DFT results

rSCAN gives Ir4Pd2ZnCuB4 in P1, No. 1 a calculated Eg of 0.0 eV.

DFT (LDA) gives a (010)-oriented film of HfVO4 (about 13 Å thick ({110} on the underlying tetragonal axes)) a magnetization M of 0.2 Bohr magnetons per atom.

As measured, Al0.25Ga0.75N (alloy, amorphous) has an optical gap of 4.1 eV (film, from transmission cutoff near 300 nm, UV-visible transmission). HSE06@PBE predicts that Ga3AlN4 in P3m1 has a calculated largest eigenvalue gap in the neighborhood of the Fermi level of 3.869 eV and a calculated HOMO-LUMO gap of 3.869 eV.

DFT (PBEsol) predicts that ordered In0.6Ga0.4P0.4As0.6 in R3m, No. 160 has a single-crystal elastic constant C33 of 126.7 GPa, a single-crystal elastic constant C44 of 29.55 GPa, a Poisson's ratio (Hill) of 0.285 and an empirical-model Hv of 4.825 GPa.

DFT (r2SCAN) predicts that Bi substituting for Te (site 5 of 5) in In3GaGeTe5 in C2 (1 in 15) has a lattice parameter along the a axis of 7.467 Å, a lattice parameter b of 21.64 Å, a unit-cell parameter c of 4.342 Å, a mean distance between the dopant and its 6 nearest neighbours of 3.023 Å and a per-atom volume change ΔV/V0 of 0.065 %.

DFT (LDA) predicts that Sc-site Zr (Zr_Sc) in ScIn3O6 in R3, No. 146 (1 in 4) has a lattice parameter along the a axis of 5.447 Å, a unit-cell parameter c of 14.40 Å, a mean distance between the dopant and its 6 nearest neighbours of 2.104 Å and a per-atom volume change ΔV/V0 of 1.393 %.

PET-OMAD-S+D3(BJ) (machine-learned potential) gives a 2D sheet of tetradymite-type Sb2SeTe2 (2 layers) a cleaving energy of 0.7 J m-2.

DFT (r2SCAN) gives the (110) surface of Si2CGe in Pmc21 (15.1 Å film) a calculated Eg of 0.8 eV.